DFT results

Calculations on Zn2BiSbO6 (space group R-3) with r²SCAN yield a computed minimum direct band gap of 2.955 eV.
With SevenNet-0+D3(BJ) (machine-learned potential), we obtain for In2AlGaNAs3 (space group Cm) (remark: without LO-TO splitting) a highest optical phonon frequency at Γ of 553 cm⁻¹.
With PET-OMAD-S (machine-learned potential), we obtain for Ag4CdN2 (space group R-3m) (remark: without LO-TO splitting) a highest optical phonon frequency at Γ of 484 cm⁻¹.
With r²SCAN, we obtain for Ga3Al3Sb4As2 (space group P3m1) an atomic volume of 26.9 A^3/atom.
With HSE, we obtain for In4AuSbAs4 (space group Imm2) (remark: doubtful) a ΔH_mix relative to In4AuSb5 (Imm2) and In4AuAs5 (Imm2) of -23.68 meV atom⁻¹.
Calculations on CaBiSbF8 (space group Cm) with DFT-LDA yield an atomic volume of 13.8 A^3/atom.
With GGA-PBEsol, we obtain for BSi2As (space group I-42d) an elastic tensor component C44 of 102.8 GPa, an isotropic Poisson ratio (VRH) of 0.198, an empirically predicted hardness HV of 12.72 GPa, a longitudinal sound velocity vl (polycrystalline) of 7.824 km s⁻¹, a transverse wave speed cT in a polycrystalline solid of 4.800 km s⁻¹ and an elastic Debye temperature θD of 624.5 K.
With BEEF-vdW, we obtain for Ni2Sn (space group Fd-3m) a bulk elastic modulus of 120 GPa.